BeZn₃S₃Se (R3m), neutral V_Se center, periodic cell with 32 atoms
functional: DFT (PBEsol)
average outward relaxation of the first-neighbor shell around the defect: -0.260 Å
maximum host-atom displacement Δr_max: 0.505 Å

Cs4TiGeCl12 (R-3m), neutral Cl vacancy (next to 1 Ti), 36-atom cell
functional: DFT (PBE)
average outward relaxation of the first-neighbor shell around the defect: 0.350 Å
maximum host-atom displacement Δr_max: 0.391 Å

InGa₂PAs₂ (Imm2), neutral As_P center, periodic cell with 30 atoms
functional: DFT (PBEsol)
average outward relaxation of the first-neighbor shell around the defect: 0.068 Å
maximum host-atom displacement Δr_max: 0.071 Å

ordered AlP₀.₅As₀.₅ (R3m), neutral V_Al center (next to 3 As and 1 P), biaxial ε∥ = +1% in (0001) ({111} in cubic indices), 64 atoms/cell
functional: DFT (PBEsol)
average outward relaxation of the first-neighbor shell around the defect: -0.187 Å
maximum host-atom displacement Δr_max: 0.234 Å

NiAs-type RhTe, neutral V_Rh center, periodic cell with 32 atoms
functional: DFT (PBEsol)
average outward relaxation of the first-neighbor shell around the defect: -0.018 Å
maximum host-atom displacement Δr_max: 0.142 Å

laitakarite (Bi₄Se₃), neutral V_Bi center (next to 3 Bi and 3 Se), periodic cell with 28 atoms
functional: PBE+D3(BJ)
average outward relaxation of the first-neighbor shell around the defect: -0.161 Å
maximum host-atom displacement Δr_max: 0.307 Å

2H-SiC, neutral V_Si center, periodic cell with 48 atoms
functional: DFT (PBE)
average outward relaxation of the first-neighbor shell around the defect: 0.172 Å
maximum host-atom displacement Δr_max: 0.181 Å

SnBiSbTe₄ (C2/m), neutral V_Bi center, periodic cell with 42 atoms
functional: rVV10
average outward relaxation of the first-neighbor shell around the defect: -0.063 Å
maximum host-atom displacement Δr_max: 0.264 Å

hafnium titanium nitride (HfTi₂N₃) (P3̄m1), neutral V_N center (next to 6 Ti), periodic cell with 24 atoms
functional: DFT (PBEsol)
average outward relaxation of the first-neighbor shell around the defect: 0.076 Å
maximum host-atom displacement Δr_max: 0.076 Å

ordered MoS₀.₇₅Se₀.₇₅Te₀.₅ (Pm), neutral V_Se center (site 1 of 3), periodic cell with 24 atoms
functional: PBE+D3(BJ)
average outward relaxation of the first-neighbor shell around the defect: -0.031 Å
maximum host-atom displacement Δr_max: 0.093 Å

NbMo₃S₅Se₃ (P3m1), neutral V_Se center (site 1 of 3), periodic cell with 36 atoms
functional: PBE+D3(BJ)
average outward relaxation of the first-neighbor shell around the defect: -0.008 Å
maximum host-atom displacement Δr_max: 0.070 Å

indium gallium aluminum nitride (InGaAl₄N₆) (P3m1), neutral V_Al center (site 3 of 4), periodic cell with 36 atoms
functional: DFT (PBE)
average outward relaxation of the first-neighbor shell around the defect: 0.298 Å
maximum host-atom displacement Δr_max: 0.316 Å

tin platinum sulfide (SnPtS₄) (P2/m), neutral V_S center (next to 2 Pt and 1 Sn), -2.25% biaxial strain in the (001) plane ({10-10} of the parent hexagonal lattice), 24-atom supercell
functional: PBE+D3(BJ)
average outward relaxation of the first-neighbor shell around the defect: 0.053 Å
maximum host-atom displacement Δr_max: 0.219 Å

GeSi₁₁ (P3m1), neutral V_Si center (site 10 of 11), periodic cell with 36 atoms
functional: DFT (PBE)
average outward relaxation of the first-neighbor shell around the defect: -0.147 Å
maximum host-atom displacement Δr_max: 0.268 Å

zircon (ZrSiO₄), neutral V_Si center, periodic cell with 36 atoms
functional: DFT (PBEsol)
average outward relaxation of the first-neighbor shell around the defect: 0.044 Å
maximum host-atom displacement Δr_max: 0.078 Å

Ga3AlAs4 (Pm), neutral Ga vacancy (site 5 of 6), 32-atom cell
functional: DFT (PBEsol)
average outward relaxation of the first-neighbor shell around the defect: -0.242 Å
maximum host-atom displacement Δr_max: 0.285 Å

CuInGeSe₄ (I4̄), neutral Cu_In center, periodic cell with 35 atoms
functional: r2SCAN meta-GGA
average outward relaxation of the first-neighbor shell around the defect: -0.213 Å
maximum host-atom displacement Δr_max: 0.234 Å

Zr-Zn-Ga compound ZrZn₂Ga (P4/mmm), neutral Zn_Ga center, periodic cell with 32 atoms
functional: DFT (PBEsol)
average outward relaxation of the first-neighbor shell around the defect: -0.017 Å
maximum host-atom displacement Δr_max: 0.038 Å

IrPd2NiGe2 (P-4m2), neutral Pd vacancy, 24-atom cell
functional: DFT (PBE)
average outward relaxation of the first-neighbor shell around the defect: -0.007 Å
maximum host-atom displacement Δr_max: 0.108 Å

Li-Pt-Al compound LiPtAl₂ (Fm3̄m), neutral V_Al center, periodic cell with 32 atoms
functional: r2SCAN meta-GGA
average outward relaxation of the first-neighbor shell around the defect: -0.242 Å
maximum host-atom displacement Δr_max: 0.572 Å

Cd₅Zn₂SSe₆ (R3m), neutral V_Cd center (site 5 of 5), periodic cell with 42 atoms
functional: r2SCAN meta-GGA
average outward relaxation of the first-neighbor shell around the defect: -0.219 Å
maximum host-atom displacement Δr_max: 0.252 Å

Li₄OI₂, neutral V_Li center (9-fold site) in a sheet, periodic cell with 28 atoms
functional: DFT (PBEsol)
remark: doubtful: a label or description may not fit the structure that was computed
average outward relaxation of the first-neighbor shell around the defect: 0.150 Å

Li-Lu-In compound Li₂LuIn (Fm3̄m), neutral V_In center, periodic cell with 32 atoms
functional: DFT (PBE)
average outward relaxation of the first-neighbor shell around the defect: -0.032 Å
maximum host-atom displacement Δr_max: 0.111 Å

Hf3ZrS5Se3 (Cm), neutral Zr-on-Hf antisite (next to 5 S and 1 Se), 24-atom cell
functional: PBE+D3(BJ)
average outward relaxation of the first-neighbor shell around the defect: 0.015 Å
maximum host-atom displacement Δr_max: 0.019 Å

TiSiO₄ (F4̄3m), neutral V_O center, periodic cell with 24 atoms
functional: DFT (PBE)
average outward relaxation of the first-neighbor shell around the defect: -0.221 Å
maximum host-atom displacement Δr_max: 0.297 Å

gallium aluminum arsenide (Ga₂AlAs₃) (Imm2), neutral Ga_Al center, periodic cell with 30 atoms
functional: DFT (PBEsol)
average outward relaxation of the first-neighbor shell around the defect: 0.005 Å
maximum host-atom displacement Δr_max: 0.005 Å

ordered In₀.₂₅Ga₀.₇₅Se (P3m1), neutral V_In center, periodic cell with 32 atoms
functional: PBE+D3(BJ)
average outward relaxation of the first-neighbor shell around the defect: 0.071 Å
maximum host-atom displacement Δr_max: 1.232 Å

AlB2-type YB₂ (P6/mmm), neutral V_Y center, periodic cell with 24 atoms
functional: DFT (PBEsol)
average outward relaxation of the first-neighbor shell around the defect: 0.004 Å
maximum host-atom displacement Δr_max: 0.034 Å

indium gallium aluminum nitride (InGa₂Al₃N₆) (Pm), neutral V_Al center (site 2 of 3), periodic cell with 24 atoms
functional: r2SCAN meta-GGA
average outward relaxation of the first-neighbor shell around the defect: 0.254 Å
maximum host-atom displacement Δr_max: 0.291 Å

ordered Ga₀.₈Al₀.₂P₀.₂As₀.₈ (P1), neutral V_As center (site 1 of 4), periodic cell with 30 atoms
functional: DFT (PBE)
average outward relaxation of the first-neighbor shell around the defect: -0.255 Å
maximum host-atom displacement Δr_max: 0.287 Å

phi-AgIn₂, neutral In_Ag center, periodic cell with 24 atoms
functional: DFT (PBE)
average outward relaxation of the first-neighbor shell around the defect: 0.076 Å
maximum host-atom displacement Δr_max: 0.093 Å

TiPtSe₂Te₂ (Pm), neutral V_Ti center, periodic cell with 24 atoms
functional: PBE+D3(BJ)
average outward relaxation of the first-neighbor shell around the defect: -0.049 Å
maximum host-atom displacement Δr_max: 0.704 Å